| Crystal | Symmetry | Case | Functional | Remark | Result |
|---|---|---|---|---|---|
| NbAu3SeTe3 | R3m, #160 | - | MS2 | - | formation enthalpy -0.27 eV/atom |
| Ba2MgIn3 | Cm | +0.75% biaxial strain in the (001) plane | SevenNet-l3i5 (machine-learned potential) | without LO-TO splitting | highest phonon wavenumber at q = 0 (without LO–TO splitting) 184 1/cm |